DFT results

Eu2YbTaO6 (C2/m) was studied in HSE06, where its theoretical least direct gap equals 1.37 eV. Within HSE06, Tl2UPu2Se6 (C2/m) is found to have a theoretical least direct gap of 1.90 eV.